| Compound | Symmetry | System | Method | Remark | Result |
|---|---|---|---|---|---|
| gas-phase reaction InCl(NMe2)2 → In(NMe2)2 + Cl | - | - | ωB97M-V//PBE0-D3(BJ) | not checked against measurements; a structure keeps a stray imaginary mode | reaction enthalpy for bond cleavage at 298 K 399.3 kJ mol⁻¹; ΔG (298 K, 1 bar) 361 kJ mol⁻¹; ΔG (500 K, 1 bar) 332 kJ mol⁻¹; ΔG (700 K, 1 bar) 302 kJ mol⁻¹ |
| HfZrO4 | Pc | W on Hf's site next to interstitial O, polar orthorhombic phase, Hf and Zr in alternate (001) planes, charge +2, on the O site with 2 Zr at 2.04 to 2.16 Å and 1 Hf at 2.13 Å, atom: Zr with 8 O at 2.09 to 2.32 Å, 2.1 Å from the defect | r2SCAN | - | ground-state partial charge on zirconium from Bader analysis 2.67 e; defect-induced change in the Bader charge on zirconium 0.00 e |
| the reaction Al(N(CH3)2)Cl* → Al(N(CH3)2)* + Cl* on Al/Rh-terminated RhAl(110) | - | - | optB88-vdW//rev-vdW-DF2 | the same calculation in rev-vdW-DF2 missed its lab check | activation energy from the adsorbed reactant 0.72 eV |
| N on O's site in amorphous In-Ga-Zn oxide (In:Ga:Zn = 2:3:1) | - | at an O site originally bonded to Ga at 1.98 Å, In at 2.14 Å, In at 2.20 Å, In at 2.28 Å, Fermi level at the conduction band minimum, against ½N2 and ½O2 | HSE06 | a learned potential made the glass; not checked against measurements, and a related check on crystals missed; a single hole may be bound too weakly; one site in one model | defect formation energy E^f[X^q] for q = 0 5.03 eV |
| the reaction Al(CH3)2Cl* + TaCl5* → Al(CH3)2Cl2* + TaCl4* on Al-terminated Al3Ta(110) | - | - | harmonic transition-state theory on optB88-vdW//rev-vdW-DF2 | the same calculation in rev-vdW-DF2 missed its lab check on barriers; further bonds break past the saddle | log10(k_f/s⁻¹) at 200 °C, per site at unit coverages 7.7; log10(k_f/s⁻¹) at 300 °C, per site at unit coverages 8.7; log10(k_f/s⁻¹) at 400 °C, per site at unit coverages 9.3 |
| amorphous InGaZnO4 (cooled at 270 K/ps) | - | O atom (of a hydroxyl; neighbours Ga at 1.87 Å (which has 4 O), In at 2.14 Å (6 O); H at 1.022 Å; 1.02 Å from the defect) at interstitial H (charge +1; as a hydroxyl; nearest metals Ga at 2.3 Å, Zn at 2.5 Å, Zn at 2.7 Å, In at 2.8 Å and In at 3.5 Å) | r2SCAN | such values missed their lab check; a learned potential made the glass; includes a lasting rearrangement of the glass | ¹⁷O C_Q 6.40 MHz; quadrupolar asymmetry parameter η_Q 0.23 |
| wurtzite-type ZnO with sodium substituted on 4.17% and scandium on 4.17% of the cation sites | - | 0 GPa, Zn44Na2Sc2O48 quasirandom supercell, single configuration | LDA | not checked against measurements | static relative permittivity ε_r normal to c at constant strain 9.01; static relative permittivity ε_r along c at constant strain 10.09 |
| gaseous ReMe4 | - | name: tetramethylrhenium | r2SCAN-D4//ωB97X-D3(BJ) | - | vertical ionization potential 5.98 eV |
| the aqueous cleavage of the Si-N bond of Si(NH2)3-NHSi(CH3)3 (a cluster model of SiCN) by water | - | 3 further explicit waters, in pure water, associative path | LC-ωPBE-D3(BJ)/SMD//B3LYP-D4 | this method missed its lab check | Gibbs free energy of association of the separated reactants into the reactant complex at 25 °C 5.5 kJ mol⁻¹; Gibbs free energy change at 25 °C from the separated reactants to transition state 1 (Si-O bond-forming step) 75.3 kJ mol⁻¹; relative free energy ΔG of the adduct IM1 at 25 °C (separated reactants taken as zero) -8.5 kJ mol⁻¹; ΔG‡(TS2, H transfer) measured from the separated reactants at 25 °C 18.7 kJ mol⁻¹; second-intermediate free energy referenced to the free reactants (adduct, 25 °C) 16.2 kJ mol⁻¹; ΔG(separated reactants → H-transfer TS3) at 25 °C 15.0 kJ mol⁻¹ |
| Cu2O(100) model of the Cu native oxide, with 5.6 bridging OH sites per nm² | - | reaction Hf(OtBu)4 → Hf(OtBu)3* + OtBu* (with further changes of bonds; Hf(OtBu)4 = tetrakis(tert-butoxo)hafnium), 1.43 nm² periodic slab model | optB88-vdW//r2SCAN+rVV10 | r2SCAN+rVV10 missed its lab check on barriers; crowded by its periodic images; includes a rearrangement of the surface | activation barrier relative to the adsorbed state 0.73 eV |
| Ge on Sn's site in free-standing monolayer SnSe (puckered) | - | - | dielectric-dependent range-separated hybrid r2SCAN | an unsure charge correction; such values missed their lab check | (0/2+) level relative to the valence band maximum -0.01 eV; (0/2+) level's depth below the conduction band minimum 2.20 eV; (+2/0) charge transition level relative to the vacuum level -5.09 eV |
| first transition state in the aqueous oxidation of the Si-Si bond of SiH(SiH3)(OH)-SiH3 (a cluster model of silicon) by HO2⁻ | - | 3 further explicit waters, etchant at 1 mol/L, multistep oxidation; at this point: Si-O forms | ωB97M-V/SMD//B3LYP-D4 | - | Wiberg bond index of the Si–Si bond to the leaving group 0.94; IAO partial charge of the central Si 0.73 e; q_IAO(leaving Si) 0.33 e; Wiberg bond order (WBO) of the forming silicon–oxygen bond 0.18 |